Calculated properties

dissociation of adsorbed MoOCl₄ into adsorbed MoCl₄ and O on Mo/Si-terminated tetragonal MoSi₂(110) by r2SCAN+rVV10//rev-vdW-DF2 (remark: the same calculation in rev-vdW-DF2 missed its lab check; it probably has a faster way to split) -> activation barrier from the adsorbed reactant 0.55 eV, energy of the transition state relative to the gas-phase reactant -4.62 eV
the reaction CH2CCH* → CHCCH* + H* on N/Ti-terminated TiN(100) by rev-vdW-DF2 (remark: this method missed its lab check) -> activation barrier from the adsorbed reactant 1.89 eV
the reaction Rh(acac)(cod)* → Rh(cod)* + acac* on Rh(111) precovered with 11.4 Al per nm², 1.57 nm² cell, acac: acetylacetonate, cod: 1,5-cyclooctadiene by rev-vdW-DF2 (remark: this method missed its lab check on clean surfaces' barriers; a bond is so stretched that an adsorbate may be little more than its pieces; the layer has a lower arrangement that the search missed; the search may have missed a lower arrangement of the layer) -> activation barrier from the adsorbed reactant 0.08 eV
the reaction SiHCl3* → SiHCl2* + Cl* on Si-terminated PtSi(011) (axes b < a < c) precovered with 15.8 Si per nm², 1.58 nm² cell by r2SCAN+rVV10//rev-vdW-DF2 (remark: the same calculation in rev-vdW-DF2 missed its lab check on clean surfaces' barriers; the search may have missed a lower arrangement of the layer; the saddle is mainly another motion than the bond's breaking) -> activation barrier from the adsorbed reactant 0.60 eV, energy of the transition state relative to the gas-phase reactant 0.16 eV